Simulation summary

Compound & Space group & System & Theory & Remark & Result \\
\hline
(OH + H)/Si(100)-(2×1) (one pair per dimer, all OH on one side of the row) & - & Cl atom (bonded to Al; accepting an H bond from O) of intact adsorbed AlMe2Cl, adsorption density 0.85 nm⁻² & HSE06 ΔSCF on r2SCAN+rVV10 geometries & not checked against measurements & core-level Cl 2p3/2 binding-energy shift (relative to Cl bonded to Al in gaseous AlMe2Cl) -2.19 eV \\
amorphous InGaZnO4 generated with a cooling rate of 270 K/ps & - & O atom (of a hydroxyl; neighbours Zn at 2.08 Å (which has 5 O), Zn at 2.11 Å (4 O), In at 2.19 Å (5 O); H at 0.975 Å; 0.98 Å from the defect) at interstitial H (charge +1; as a hydroxyl; nearest metals Zn at 2.5 Å, Zn at 2.5 Å, In at 2.7 Å, Ga at 3.0 Å and Ga at 3.0 Å) & LAK on r2SCAN geometries & such values missed their lab check; a learned potential made the glass & quadrupole coupling C_Q of ¹⁷O -6.25 MHz; field-gradient asymmetry η 0.44 \\
PdAl2 & Fm-3m, no. 225 & (110) single crystal, in-plane transport perpendicular to [1-10], fully diffuse surface scattering (p = 0) & r2SCAN + a Boltzmann size-effect model & not checked against measurements; its bulk resistivity comes from a calculation that missed its lab check & square-wire resistivity at 295 K (5 nm wide) 21.0 μΩ cm; square-wire resistivity at 295 K (10 nm wide) 13.8 μΩ cm; square-wire resistivity at 295 K (20 nm wide) 10.0 μΩ cm \\
m-HfO2 & - & N interstitial, μ_tot(q = +2) = 1 μB, μ_tot(q = +1) = 0 μB & HISS & this method missed its lab check & transition level above valence band (+2/+1) 2.63 eV; transition level below conduction band (+2/+1) 3.94 eV \\
adsorbed HF on Si-terminated tetragonal MoSi2(112) & - & - & detailed balance with unit sticking on optB88-vdW//rev-vdW-DF2 & the same calculation in rev-vdW-DF2 missed its lab check on binding energies & log10 of the desorption rate constant in s⁻¹ (200 °C) 11.2; log10 of the desorption rate constant in s⁻¹ (300 °C) 11.5; log10 of the desorption rate constant in s⁻¹ (400 °C) 11.8 \\
K4Au7Ge2 & R-3m, no. 166 & r2SCAN-relaxed structure & r2SCAN + Boltzmann transport with a constant mean free path & this method missed its lab check & ordinary weak-field Hall coefficient at 295 K (negative if electron-like) (field along a) -3.12 ×10⁻¹⁰ m³/C; ordinary weak-field Hall coefficient at 295 K (negative if electron-like) (field along c) -24.0 ×10⁻¹⁰ m³/C; ordinary weak-field Hall coefficient at 295 K (negative if electron-like) (averaged over directions) -10.1 ×10⁻¹⁰ m³/C \\
a-SiO2 surface with OH coverage of 4.1 nm⁻² & - & etch step (*O)3SiF + HF(g) + iPrOH(g) → (*O)2SiF2 + *OH + CH3(CH(CH3)(OH))(g) (HF breaking the Si-O back bond, with iPrOH as the proton's relay), at the Si atom initially bonded to one F (1.58 Å) and three O (1.60, 1.61, 1.63 Å), 1.61 Å bond cleaved, 1.45 nm² surface cell & transition-state theory on HSE06-D3(BJ)//r2SCAN+rVV10 with a ωB97M-V cluster correction & r2SCAN+rVV10 missed its lab check on barriers; one patch of a glass that a learned potential made; one site of one small amorphous model; the reference surface relaxed to a lower form; the surface is metastable, as it has a lower form & log10 of the rate constant of crossing the barrier in s⁻¹ (from the adsorbed state, 25 °C) -2.7; log10 of the rate constant of crossing the barrier in s⁻¹ (from the adsorbed state, 250 °C) 3.6; log10 of the rate constant of crossing the barrier in s⁻¹ (from the adsorbed state, 600 °C) 7.0 \\
layer of adsorbed OH on silicon-terminated TaSi2 (10-12) & - & 1.53 nm² of surface per periodic cell & optB88-vdW//rev-vdW-DF2 & not checked against measurements; the surface itself rearranges; may be far too high, as forms that rebuild the surface were set aside & mean formation energy per adsorbate (13.8 per nm², against H2O(g) and H2(g)) -1.12 eV; mean formation energy per adsorbate (17.7 per nm², against H2O(g) and H2(g)) -1.01 eV \\